Computed values

a free-standing (011) slab of monoclinic (P21/c) HfO2 with 8 cation layers (double-sided H2O adsorption, 4 per side per 37 Å² cell) was studied in r2SCAN+rVV10 (remark: not checked against measurements), where its mean bond length in cation layer 1 (counted from the surface, mean of both faces) equals 2.126 Å, its mean bond length in cation layer 2 (counted from the surface, mean of both faces) equals 2.121 Å, its mean bond length in cation layer 3 (counted from the surface, mean of both faces) equals 2.125 Å and its mean bond length in cation layer 4 (counted from the surface, mean of both faces) equals 2.122 Å. Within r2SCAN ΔSCF on HSE06 geometries, a Ga atom (bonded to 3 O at 1.83 to 1.86 Å and 1 In at 2.71 Å; 1.8 Å from the defect's centre; 1.1 Å into the amorphous In3GaZn2O8 from the interface) at an O vacancy (charge 0; 0.1 Å into the amorphous In3GaZn2O8 from the interface) in a stack of amorphous Al2O3 on amorphous In3GaZn2O8 (remark: atoms' shifts narrowly missed their lab check; one small model of the interface; not converged with the cell's size) is found to have a core-level Ga 2p binding-energy shift (relative to the mean line inside the amorphous In3GaZn2O8 without the defect) of -0.64 eV. MoCl5 adsorbed on a full inhibitor layer of iodoethane (bound by EtI + H* → C2H5* + HI; 4.5 per nm²), less one molecule per cell, on amorphous Al2O3 with 7.2 OH per nm² (1.11 nm² cell) was studied in r2SCAN+rVV10 (remark: a better pose may have been missed; one patch of a glass that a learned potential made; the slab has a lower form), where its shortest distance from the molecule's Cl to the surface's Al equals 3.77 Å, its height of the precursor's Mo above the undisturbed layer's top heavy atom equals 1.5 Å and its net Bader charge of the adsorbed molecule equals -0.04 e. the gas-phase reaction B(OEt)3 + H2S → B(OEt)2(SH) + EtOH was studied in ωB97M-V//PBE0-D3(BJ) (remark: not checked against measurements; the barrier from the reactants' complex may be much higher), where its activation enthalpy at 298 K (one step, from separated reactants) equals 115.9 kJ/mol, its Gibbs energy of activation at 298 K and 1 bar (one step, from separated reactants) equals 160 kJ/mol, its Gibbs energy of activation at 500 K and 1 bar (one step, from separated reactants) equals 191 kJ/mol and its Gibbs energy of activation at 700 K and 1 bar (one step, from separated reactants) equals 221 kJ/mol. Within LDA, La-doped wurtzite Al0.75Sc0.25N with La on 8.33% of cation sites ((0001)-oriented film at -3% biaxial strain, single Al32Sc12La4N48 special quasirandom structure) (remark: the same calculation in HSE06 missed its lab check) is found to have a calculated band gap (counting any defect levels) of 2.54 eV. a free-standing (110) film of 8 cation layers cut from monoclinic (P21/c) ZrO2 (with 2 × (O replaced by 2 F) on each face per 39 Å² cell) was studied in r2SCAN on r2SCAN+rVV10 geometries (remark: not checked against measurements), where its surface energy (mean of both faces, relative to the crystal and free HF and H2O at 0 K) equals -0.43 J/m², its energy relative to the bulk monoclinic (P21/c) phase and free HF and H2O at 0 K equals -129.1 meV per cation, its energy change from the bare film (per O replaced by 2 F, taking up HF and giving off H2O, negative if favorable) equals -2.311 eV and its magnitude of the difference between its faces' vacuum levels equals 0.00 eV. a free pair of neutral niobium and mercury atoms (lowest state identified, atoms colliding head-on, vs. initial relative kinetic energy) was studied in scalar-relativistic r2SCAN (remark: not checked against measurements), where its distance of closest approach (at 1 eV) equals 2.252 Å, its distance of closest approach (at 3 eV) equals 2.067 Å, its distance of closest approach (at 10 eV) equals 1.801 Å, its distance of closest approach (at 30 eV) equals 1.528 Å, its distance of closest approach (at 100 eV) equals 1.228 Å and its distance of closest approach (at 300 eV) equals 0.978 Å. Within BEEF-vdW on rescaled rev-vdW-DF2 geometries, one Pt atom in Nb(110) (substitutional site, top surface layer) (remark: the same calculation in rev-vdW-DF2 missed its lab check on pure metals) is found to have a substitution energy (Pt taken from solid Pt, Nb returned to solid Nb) of -1.77 eV and a segregation energy (from the like site 4.6 Å deep, negative if this site is favored) of 0.00 eV. Within r2SCAN+rVV10, Cd-doped wurtzite ZnO with Cd on 4.17% of cation sites (fully relaxed, single Zn46Cd2O48 SQS) (remark: not checked against measurements) is found to have an electromechanical coupling kt² of 8.9 %. the reaction H2* → 2 H* on Mo(110) precovered with 7.1 F per nm² (1.12 nm² cell) was studied in harmonic transition-state theory on rev-vdW-DF2 (remark: this method missed its lab check on clean surfaces' barriers; the saddle has no imaginary mode on a rigid slab; the saddle is mainly another motion than the bond's breaking), where its log10 of the backward rate constant in s⁻¹ (300 °C, per site at unit coverages) equals 5.6 and its log10 of the reaction probability per collision from the gas (300 °C, if the layer doesn't block it) equals -2.1. migration of the H atom deeper into Ru at its (0001) surface (hydrogen coverage 1.7 nm⁻², from the most favorable site at most 2.15 Å beneath the surface to the most favorable one 2.15–4.3 Å beneath it, neglecting quantum tunneling) was studied in r2SCAN+rVV10 + harmonic transition-state theory on rescaled rev-vdW-DF2 geometries and vibrations, where its log10 of the rate constant in s⁻¹ (200 °C) equals 5.7, its log10 of the rate constant in s⁻¹ (300 °C) equals 7.0 and its log10 of the rate constant in s⁻¹ (400 °C) equals 7.9. Within r2SCAN ΔSCF on r2SCAN+rVV10 geometries, an O atom (bonded to Mo, and to Ti of the surface; accepting an H bond from O) of intact adsorbed MoOCl4 on (111) face of TiN with a full O adlayer, one-third H-capped, occupying the positions of the missing next N layer (adsorbed at an areal density of 1.08/nm²) (remark: its lab check passed, but had no case like this; an idealized termination; a bond of the surface opens) is found to have a core-level O 1s binding energy (from the Fermi level, calibrated to one measured line) of 530.15 eV. the reaction TaCp(NH)(CO)2* → TaCp(NH)(CO)* + CO* on N-terminated ε-TaN(10-11) was studied in harmonic transition-state theory on r2SCAN+rVV10//rev-vdW-DF2 (remark: the same calculation in rev-vdW-DF2 missed its lab check on barriers), where its log10 of the forward rate constant in s⁻¹ (200 °C) equals 8.7, its log10 of the forward rate constant in s⁻¹ (300 °C) equals 9.4, its log10 of the forward rate constant in s⁻¹ (400 °C) equals 9.8 and its log10 of the backward rate constant in s⁻¹ (300 °C, per site at unit coverages) equals 8.5. Within r2SCAN, tetragonal (P42/nmc) ZrO2 with La on 12.5% of the cation sites and compensating vacancies on 3.12% of the O sites (clamped to the polar phase's (001) plane at 0% biaxial strain, in its own lowest orientation, one quasi-random Zr28La4O62 cell) (remark: the same calculation in r2SCAN+rVV10 missed its lab check; the tetragonal cell is distorted, and is tetragonal only on average; functionals disagree widely) is found to have a mean static permittivity (at fixed strain) of 32.6, a static permittivity normal to the film (at fixed strain, with its fourfold axis in the film's plane) of 39.7, a lowest principal static permittivity (at fixed strain) of 24.1, a middle principal static permittivity (at fixed strain) of 33.1 and a highest principal static permittivity (at fixed strain) of 40.7. Within LDA, Y-substituted Al0.75Sc0.25N in the layered hexagonal phase, kept flat, with Y at 16.7% cation-site occupancy (+1% biaxial strain relative to the wurtzite phase's (0001) plane, one Al28Sc12Y8N48 SQS cell) (remark: not checked against measurements) is found to have a lattice constant a of 3.368 Å and a lattice constant c of 4.512 Å. Within r2SCAN + T-matrix and Boltzmann transport, interstitial H in cubic aluminum phosphide (charge state +1, free-carrier scattering neglected, defect concentration 1 × 10²⁰ cm⁻³, T = 300 K, RTA) (remark: this method missed its lab check on dopants that give free carriers; the defect's scattering is probably a little low; rough, as an atom is too loosely held to be harmonic) is found to have a phonon frequency (below which 50% of the heat is carried) of 4.3 THz and a phonon mean free path (below which 50% of the heat is carried) of 51 nm. EtCOOH adsorbed on β-Si3N4(0001) with 6.0 F and 6.0 NH per nm² (coverage 0.67 per nm², intact) was studied in RPBE-D3//r2SCAN+rVV10 (remark: not checked against measurements), where its adsorption energy (negative if bound) equals -0.64 eV. Within r2SCAN on r2SCAN+rVV10 geometries, an O atom (bonded to O, and to Al and Ni of the surface; one of 2 alike) of intact adsorbed O3 on clean NiAl(110) (adsorbed at an areal density of 1.08/nm²) (remark: at best metastable, as a reacted form is lower) is found to have a Bader charge of O (ground state) of -0.80 e, a Bader charge of O (with the core hole, counting its charge) of -0.56 e and an adsorbate's gain of Bader electrons with the core hole (which overstates the charge transfer) of 0.69. gaseous IrF(CO) (name: carbonylfluoroiridium) was studied in r2SCAN-D4//ωB97X-D3(BJ) (remark: the singlet is spin-contaminated, so the true gap is probably about twice this), where its electronic energy of the singlet relative to the triplet equals 0.22 eV. One N2 molecule in hydrogenated silicon nitride glass (SiN:H, H atomic fraction 20%) represented by Si44N62H26 was studied in PBE0-D3(BJ) on r2SCAN+rVV10 geometries (remark: not checked against measurements; the glass is a bond-switching model; for the intact gas, which may also react with the glass), where its barrier to permeation (highest point of the easiest path through the glass, relative to the free gas, median over 5 cells) equals 2.83 eV and its barrier to diffusion (highest point of the easiest path through the glass, relative to the lowest site, median over 5 cells) equals 2.46 eV. Within scalar-relativistic r2SCAN, a free pair of neutral fluorine and osmium atoms (lowest electronic state found, relative to the separated-atom limit) (remark: not checked against measurements; lacks spin-orbit coupling, which matters here) is found to have an interaction energy (0.8 Å apart) of 169.0 eV, an interaction energy (0.9 Å apart) of 98.43 eV, an interaction energy (1 Å apart) of 57.52 eV, an interaction energy (1.1 Å apart) of 32.57 eV, an interaction energy (1.2 Å apart) of 17.17 eV and an interaction energy (1.3 Å apart) of 7.860 eV. aqueous [Ti(C7H4O3)(OH)2(H2O)2] (distorted octahedral, singlet, ligand bound by 1 carboxyl O and 1 phenolic O; ligand, in any protonation state: salicylate) was studied in ωB97M-V/SMD//B3LYP-D4 with no outer waters, where its intrinsic atomic orbital charge on Ti equals 1.48 e, its intrinsic atomic orbital charge on the salicylate ligand equals -1.11 e, its mean intrinsic atomic orbital charge per water ligand equals 0.16 e, its mean intrinsic atomic orbital charge per hydroxide ligand equals -0.35 e and its intrinsic atomic orbital charge on the most positive H equals 0.442 e. the gas-phase protolysis Cu(iPr-amd) + HCOOH → Cu(HCOO) + HiPr-amd (HiPr-amd: N,N'-diisopropylacetamidine, iPr-amd: N,N'-diisopropylacetamidinate) was studied in collision theory for hard spheres 5 Å across (remark: not checked against measurements; no saddle was found, and the real rate may be far lower; the pair may be trapped as a complex), where its log10 of an upper bound on the rate constant in cm³ molecule⁻¹ s⁻¹ (100 °C, high-pressure limit) equals -9.4, its log10 of an upper bound on the rate constant in cm³ molecule⁻¹ s⁻¹ (200 °C, high-pressure limit) equals -9.4, its log10 of an upper bound on the rate constant in cm³ molecule⁻¹ s⁻¹ (300 °C, high-pressure limit) equals -9.4 and its log10 of an upper bound on the rate constant in cm³ molecule⁻¹ s⁻¹ (400 °C, high-pressure limit) equals -9.3. TaF5 adsorbed on amorphous SiO2 with 4.1 OH per nm² (coverage 0.69 per nm², intact) was studied in ωB97M-V//r2SCAN+rVV10 (remark: the same calculation in r2SCAN+rVV10 missed its lab check; one small patch, and a learned potential made the glass; counts from the monomer, though the vapour can be largely dimers; the surface is metastable, as it has a lower form), where its adsorption energy (negative if bound) equals -1.38 eV. a free pair of neutral tantalum and platinum atoms (classical trajectories on the repulsive branch of the lowest potential curve found, at the stated c.m. energy) was studied in scalar-relativistic ωB97M-V (remark: not checked against measurements), where its momentum-transfer cross section (at 100 eV) equals 5.21 Å², its momentum-transfer cross section (at 300 eV) equals 3.57 Å², its momentum-transfer cross section (at 1000 eV) equals 2.17 Å² and its momentum-transfer cross section (at 3000 eV) equals 1.29 Å². a perfect crystal of fcc Cu (pulled normal to (210) at 0 K with the lateral lattice held and no shear, in its smallest cell, which allows no slip) was studied in RPBE (remark: not checked against measurements), where its ideal tensile strength (the highest normal stress) equals 17.2 GPa. a vacant Si site near the interface between a pseudomorphic Si0.75Ge0.25 layer and its Si(001) substrate (Si0.75Ge0.25 side of interface 1, depth 3.4 Å, 4 Si first neighbours) was studied in HSE06 (remark: one site in one model; one charge is only metastable; this method missed its lab check), where its vertical level above valence band of Si0.75Ge0.25 (charge +2 to +1) equals -0.10 eV, its relaxation energy after the vertical transition (charge +2 to +1) equals 0.15 eV and its mass-weighted displacement ΔQ between the charge states (+2/+1) equals 3.5 amu^½ Å. Within LDA, polar orthorhombic (Pca21) ZrO2 with Mn on 3.12% of the cation sites and compensating vacancies on 1.56% of the O sites (zero stress, single Zr31MnO63 SQS cell, homogeneous polarization switching with polar and spacer layers interchanged) (remark: the same calculation in r2SCAN+rVV10 missed its lab check; real films switch at far lower fields) is found to have an intrinsic coercive field from the path's steepest slope (forward) of 9.0 MV/cm and an intrinsic coercive field from the path's steepest slope (backward) of 7.1 MV/cm. Within rev-vdW-DF2//r2SCAN+rVV10, the etch step (*Si)2Si(OH)2 + H2O2(g) → (*Si)Si(OH)3 + *Si(OH) (H2O2 breaking the Si-Si back bond; once the site has reacted with 1 H2O) on (2×1)-reconstructed Si(100) carrying one H on every dimer atom (lateral cell area of 1.18 nm²) (remark: not checked against measurements) is found to have a reaction energy (from the separated reactants to the product) of -4.60 eV. Within r2SCAN, P-segregated Ru(0001)/α-quartz SiO2(0001) coincidence interface, O-terminated (0.82 nm² of interface per solute atom, surface cell ratio 13:4, relative rotation 13.9°, residual SiO2 strain -0.9% / -0.9%) (remark: not checked against measurements; an idealized interface, with no sites tried inside the SiO2; the fracture surfaces are metastable; the bare oxygen-rich face may have a lower form) is found to have a free-surface segregation energy from a substitutional site in bulk Ru (negative if bound) (solute on the Ru fracture surface) of -2.62 eV. The reaction HfCpCl3 → Hf(C5H5)Cl2* + Cl* (HfCpCl3 = trichloro(cyclopentadienyl)hafnium) at a full inhibitor layer of aniline (bound by aniline → C6H6N* + ½ H2; 2.0 per nm²) on W(110) (clean surface) (lateral cell area: 1.48 nm²) was studied in r2SCAN+rVV10 (remark: not checked against measurements), where its reaction energy (from the separated reactants to the adsorbed products) equals -1.18 eV. Within r2SCAN with semicore states, a Zn atom (bonded to 4 O at 1.93 to 1.98 Å) in low-density amorphous InGaZnO4 (5.24 g/cm³) (melt-quench model no. 8, without defects) (remark: such values missed their lab check; a learned potential made the glass) is found to have a quadrupole coupling C_Q of ⁶⁷Zn of 22.9 MHz.